crystal & system & theory & distance from the most positive H to its bonded N atom [angstrom] & zero-point vibrational energy [kJ mol⁻¹] & CN of Ga \\
\hline
triply charged cation [Ga(C$_{2}$H$_{8}$N$_{2}$)$_{3}$]³⁺ in water & octahedral, singlet, ligand bound by 6 amine N; ligand, in any protonation state: ethylenediamine & B3LYP-D4/C-PCM with no outer waters & 1.024 & 919.0 & 6 \\